Computed values

1. Ti5W3CN3 [Imm2, orthorhombic]: SevenNet-l3i5 (machine-learned potential) lowest zone-centre optic mode frequency (negative when imaginary) -85.91 cm⁻¹
2. TiNbAl6 [Cmmm, orthorhombic]: GGA-PBEsol lowest zone-centre optic mode frequency (negative when imaginary) 129.2 cm⁻¹
3. polonium [P3_221, trigonal]: PET-MAD-S 1.6 (machine-learned potential) lowest zone-centre optic mode frequency (negative when imaginary) 50.58 cm⁻¹
4. Bi2CN2O2 [P63/mmc]: GGA-PBEsol lowest zone-centre optic mode frequency (negative when imaginary) 21.67 cm⁻¹, average high-frequency dielectric constant 6.587, long-wavelength refractive index n∞ averaged over polarisation directions 2.566, refractive index difference ne − no 0.575
5. C22H19NOSe [P1, triclinic], at 2 GPa: MACE-MPA-0+D3(BJ) (machine-learned potential) lowest zone-centre optic mode frequency (negative when imaginary) 51.60 cm⁻¹
6. cooperite (platinum(II) sulfide), +1.5% biaxial strain in the (001) plane: GGA-PBEsol lowest zone-centre optic mode frequency (negative when imaginary) 107.1 cm⁻¹
7. Mg2V2O7 [C2/m]: SevenNet-0 (machine-learned potential) lowest zone-centre optic mode frequency (negative when imaginary) 64.73 cm⁻¹
8. RbHf2Cl6 [P-31m, trigonal]: PET-OMat-S (machine-learned potential) lowest zone-centre optic mode frequency (negative when imaginary) -81.66 cm⁻¹
9. GeSeTe, two-dimensional (2D) nanosheet, -1% biaxial strain in its plane: vdW-DF-cx lowest zone-centre optic mode frequency (negative when imaginary) 83.51 cm⁻¹
10. HfAu2 [I4/mmm]: GGA-PBEsol lowest zone-centre optic mode frequency (negative when imaginary) 98.61 cm⁻¹
11. SnCd4S3Se2 [C2/m, monoclinic]: PET-OMat-S (machine-learned potential) lowest zone-centre optic mode frequency (negative when imaginary) 11.70 cm⁻¹
12. Cd2MgSSe2 [P-3m1, trigonal]: PET-OMAD-S (machine-learned potential) lowest zone-centre optic mode frequency (negative when imaginary) 64.64 cm⁻¹